crystal & space group & case & theory & remark & result \\
\hline
Mg-Sn compound MgSn & Pmmn, No. 59 & (100) slab, 7.1 Å slab & DFT-LDA & - & surface energy per unit area 0.6 J/m2 \\
SnPbSSe & P3m1 & (11-20) surface, 8.1 Å film & HSE03 & doubtful: the cells may differ in a second way, such as a distortion that only some of them made, so their differences needn't come from the stated change & ionization potential 4.7 eV \\
Bi$_2$RuFeO$_6$ (bismuth ruthenium iron oxide) & R3, No. 146 & bismuth-site silicon (SiBi) (site 2 of 2), sublattice concentration 1/6 & GGA-PBE & not the ground state; doubtful & average DOS within approximately ±0.4 eV of the Fermi level 0.607 states/eV per atom; spin polarization near E$_F$ -1.88 %; total spin magnetic moment of the cell 11.07 μ_B; highest spin magnetic moment among all atomic sites 3.437 μ_B \\
ordered In$_{0.6}$Al$_{0.4}$P$_{0.2}$As$_{0.8}$ & Cm, No. 8 & arsenic-site tin (SnAs) (site 1 of 4), sublattice concentration 1/12 & HSE & - & theoretical largest eigenvalue gap in the neighborhood of the Fermi level 0.944 eV; theoretical highest occupied to lowest unoccupied eigenvalue gap 0.000 eV \\
TaW$_2$N$_3$ (tantalum tungsten nitride) & R32, No. 155 & neutral nitrogen-site vacancy (VN), periodic cell with 24 atoms & GGA-PBEsol & - & average DOS within approximately ±0.4 eV of the Fermi level 0.360 states/eV per atom \\
Mg$_3$NiF$_8$ (magnesium nickel fluoride) & P2/m, No. 10 & - & MS2 & - & highest spin magnetic moment among all atomic sites 1.776 μ_B \\
ZrSiO$_4$ (110) & I4$_1$/amd, No. 141 & 9.4 Å slab & HSE06@PBE & - & theoretical lowest direct bandgap 6.390 eV \\
Cs$_2$Na$_2$PBr & P4mm, No. 99 & - & revPBE+D3(BJ) & doubtful: it includes the strain energy of another functional's geometry & formation energy per atom -0.8 eV atom⁻¹ \\